First-principles data

Q: What does DFT-r2SCAN give for Pb<sub>4</sub>Sn<sub>2</sub>S<sub>2</sub>Te<sub>3</sub>Se [Cm] (remark: doubtful: it includes the strain energy of another functional's geometry)?
A: The Pb<sub>2</sub>SnSTe<sub>2</sub>–Pb<sub>2</sub>SnSSe<sub>2</sub> mixing energy (P3m1 endmembers as reference) is 7.236 meV/atom.